Calculated properties

InMo on amorphous SiO2 / r²SCAN with HSE06 band edges (remark: a learned potential made the glass; doubtful) / ΦBp 4.99 eV
Ag(111) in contact with KBr(001) / r²SCAN+rVV10 / interfacial distance 3.22 Å